DFT results

At the r2SCAN+rVV10 level, a vacuum-separated Hf0.5Zr0.5O2 (100) slab containing 6 cation layers and constructed from the monoclinic structure (space group P21/c) (Hf and Zr ordered on alternate planes, 2 peroxide-forming O added to each side of the 27 Å² slab cell) (remark: not checked against measurements; rough) shows an energy of a triplet state above the singlet of 3.2 eV.
At the r2SCAN+rVV10 level, a free-standing (110) film of 8 cation layers cut from monoclinic (P21/c) HfO2 (with 1 × (O added as a peroxide) on each face per 38 Å² cell) (remark: not checked against measurements; rough) shows an energy of a triplet state above the singlet of 3.5 eV.